{"compound": "τ-boride Co21Al2B6", "method": "r²SCAN", "net moment [μB per atom]": 0.90}